Computed values

Within r²SCAN+rVV10, Fr2PaBr6 [Fm-3m] is found to have a d$_{NN}$(Pa–Br) of 2.80 Å and a d$_{NN}$(Fr–Br) of 3.94 Å.

Ca3BiP [Pnma] was studied in r²SCAN with spin–orbit coupling, where its VB spin splitting equals 0.00 meV, its valence-band spin-splitting coefficient α equals 0.00 eV Å, its spin splitting of the conduction band equals 0.00 meV and its spin-splitting coefficient α for conduction electrons equals 0.00 eV Å.

Within r²SCAN+rVV10, CsTmSnCl6 [P312] is found to have a ΔE(VB1–VB2) of 1.51 eV.

Ni15Zn4Ge [P4/mmm] was studied in r2SCAN, where its magnetization M equals 0.32 μB per atom.

Mg$_2$CaF$_6$ [C2/m] was studied in r2SCAN, where its average net Bader charge per Ca atom equals 1.71 e, its average net Bader charge per Mg atom equals 1.79 e and its average net Bader charge per F atom equals -0.88 e.

Within r²SCAN+U, RuNiSrO$_6$ [C2] is found to have a bulk modulus B of 107 GPa.

PtNbTe$_5$ [Cmcm] was studied in r²SCAN+rVV10, where its cell volume per atom equals 28.1 A^3/atom.

Within r²SCAN+rVV10, C$_5$H$_9$ClI$_5$N$_5$O [P$\bar{1}$] is found to have an average net Bader charge per C atom of 1.03 e, an average net Bader charge per H atom of 0.48 e, an average net Bader charge per O atom of -1.24 e, an average net Bader charge per N atom of -1.34 e, an average net Bader charge per I atom of -0.15 e and an average net Bader charge per Cl atom of -0.76 e.